First-principles data

Crystal & Case & Functional & Remark & C_Q (e²qQ/h) of ¹⁷O [MHz] & Asymmetry parameter η of the electric field gradient tensor \\
\hline
underdense amorphous InGaZnO$_4$ of density 5.53 g/cm³ & O atom (bonded to 1 In and 2 Ga; 3.22 Å from the defect) at interstitial H (charge -1; as a hydroxyl; nearest metals Ga at 2.4 Å, Zn at 2.5 Å, Ga at 2.7 Å, In at 2.9 Å and Zn at 3.0 Å) & r²SCAN & such values missed their lab check; a learned potential made the glass; metals trap two of the electrons, and in HSE06 such forms are almost never as stable as charge +1; includes a lasting rearrangement of the glass & 5.88 & 0.44 \\